First-principles data

When TiNb2Ni2Ru (space group I4/mmm) is calculated with optB86b-vdW (remark: doubtful: it includes the strain energy of another functional's geometry), the energy of mixing from TiNb2Ru3 and TiNb2Ni3 in the P4/mmm structure is -14.55 meV/atom.